DFT results

| Crystal | Symmetry | Theory | Result |
|---|---|---|---|
| BaMn(CO3)F2 | P63/m | r2SCAN+U shifted to the HSE06 gap | onset of direct absorption at 1 per μm 5.83 eV; theoretical onset above band gap 0.13 eV; onset of direct absorption at 10 per μm 7.34 eV; direct absorption at 589 nm 0.00 per μm; efficiency of an ideal solar cell 0.5 μm thick by direct absorption 0.0 % |
| Ca3Ag7Zn4 | C2/m | r2SCAN meta-GGA | daylight through a 10 nm film 35 %; width of hyperbolic range 0.00 eV; mean interband ε2 from 800 to 2500 nm 47 |